{"formula": "a 5-atom Ag cluster on W(110)", "case": "lowest form found, unreacted with the surface", "xc": "RPBE", "remark": "the same calculation in r2SCAN+rVV10 missed its lab check", "cluster binding energy per atom vs. separated adatoms on the surface (positive = bound) [eV]": 0.01, "single-atom removal energy, referenced to an isolated adatom on the surface [eV]": 0.02, "formation energy per atom relative to the bulk metal [eV]": -0.31, "energy released per atom on forming the adsorbed cluster from free gas-phase atoms (positive if exothermic) [eV]": 2.33, "energy required to break up into separate 3- and 2-atom clusters on the surface [eV]": 0.02}
{"formula": "Nb6 cluster on Ru(0001)", "case": "lowest form found, unreacted with the surface", "xc": "RPBE", "remark": "the same calculation in r2SCAN+rVV10 missed its lab check; a larger cell may hold a lower, longer shape", "cluster binding energy per atom vs. separated adatoms on the surface (positive = bound) [eV]": -0.17, "single-atom removal energy, referenced to an isolated adatom on the surface [eV]": -0.28, "formation energy per atom relative to the bulk metal [eV]": 0.17, "energy released per atom on forming the adsorbed cluster from free gas-phase atoms (positive if exothermic) [eV]": 6.22, "energy required to break up into separate 4- and 2-atom clusters on the surface [eV]": -0.33, "energy required to break up into separate 3- and 3-atom clusters on the surface [eV]": -0.59}
{"formula": "tungsten cluster containing 4 atoms on alpha-cristobalite SiO2(101), single silanol density 4.9 per nm²", "case": "lowest form found, unreacted with the surface", "xc": "GGA-PBEsol", "remark": "the same calculation in r2SCAN+rVV10 missed its lab check; may include a change of the surface itself; rests on an intact structure that is metastable against reacting with the surface", "cluster binding energy per atom vs. separated adatoms on the surface (positive = bound) [eV]": 4.35, "single-atom removal energy, referenced to an isolated adatom on the surface [eV]": 6.11, "formation energy per atom relative to the bulk metal [eV]": 4.29, "energy released per atom on forming the adsorbed cluster from free gas-phase atoms (positive if exothermic) [eV]": 4.85}
{"formula": "Cu_6 cluster on monolayer WSe2", "case": "lowest form found, unreacted with the surface", "xc": "rev-vdW-DF2", "remark": "the same calculation in r2SCAN+rVV10 missed its lab check", "cluster binding energy per atom vs. separated adatoms on the surface (positive = bound) [eV]": 1.22, "single-atom removal energy, referenced to an isolated adatom on the surface [eV]": 2.02, "formation energy per atom relative to the bulk metal [eV]": 1.37, "energy released per atom on forming the adsorbed cluster from free gas-phase atoms (positive if exothermic) [eV]": 2.23, "energy required to break up into separate 4- and 2-atom clusters on the surface [eV]": 2.25, "energy required to break up into separate 3- and 3-atom clusters on the surface [eV]": 2.76}
{"formula": "a 4-atom W cluster on TiN(111), with a full layer of F in the places of the next N", "case": "lowest form found, unreacted with the surface", "xc": "r2SCAN+rVV10", "remark": "this method missed its lab check; a larger cell may hold a lower, longer shape; rests on an intact structure that is metastable against reacting with the surface; a lower structure may have been missed; an idealized termination", "cluster binding energy per atom vs. separated adatoms on the surface (positive = bound) [eV]": 3.48, "single-atom removal energy, referenced to an isolated adatom on the surface [eV]": 5.31, "formation energy per atom relative to the bulk metal [eV]": 4.65, "energy released per atom on forming the adsorbed cluster from free gas-phase atoms (positive if exothermic) [eV]": 3.70, "energy required to break up into separate 2- and 2-atom clusters on the surface [eV]": 6.22}
{"formula": "Co6 cluster on Cu(100)", "case": "lowest form found, unreacted with the surface", "xc": "RPBE", "remark": "the same calculation in r2SCAN+rVV10 missed its lab check", "cluster binding energy per atom vs. separated adatoms on the surface (positive = bound) [eV]": 0.75, "single-atom removal energy, referenced to an isolated adatom on the surface [eV]": 0.84, "formation energy per atom relative to the bulk metal [eV]": 0.99, "energy released per atom on forming the adsorbed cluster from free gas-phase atoms (positive if exothermic) [eV]": 3.36, "energy required to break up into separate 4- and 2-atom clusters on the surface [eV]": 1.07, "energy required to break up into separate 3- and 3-atom clusters on the surface [eV]": 1.59}
{"formula": "a 3-atom W cluster on bare α-Al2O3(0001)", "case": "lowest form found, unreacted with the surface", "xc": "GGA-PBEsol", "remark": "the same calculation in r2SCAN+rVV10 missed its lab check; the flat form isn't level", "cluster binding energy per atom vs. separated adatoms on the surface (positive = bound) [eV]": 2.87, "single-atom removal energy, referenced to an isolated adatom on the surface [eV]": 4.91, "formation energy per atom relative to the bulk metal [eV]": 3.73, "energy released per atom on forming the adsorbed cluster from free gas-phase atoms (positive if exothermic) [eV]": 5.41}
{"formula": "a 5-atom Cu cluster on Si(100)-(2×1), with one H on each dimer atom", "case": "lowest form found, unreacted with the surface", "xc": "r2SCAN+rVV10", "remark": "this method missed its lab check; an atom lies within the surface; includes the cost of raising sunken adatoms to the surface; rests on an intact structure that is metastable against reacting with the surface", "cluster binding energy per atom vs. separated adatoms on the surface (positive = bound) [eV]": 0.60, "single-atom removal energy, referenced to an isolated adatom on the surface [eV]": 0.84}